{"formula": "gaseous WCl5(NMe3)⁻", "case": "triplet, anion of: pentachloro(trimethylamine)tungsten", "xc": "ωB97X-D3(BJ)", "Hirshfeld charge on the W atom [e]": 0.36, "least positive Hirshfeld charge on one Cl atom [e]": -0.32, "most positive Hirshfeld charge on one Cl atom [e]": -0.26, "Hirshfeld charge on the trimethylamine ligand [e]": 0.02, "Hirshfeld spin population on the W atom": 1.57, "lowest Hirshfeld spin population on one Cl atom": 0.06}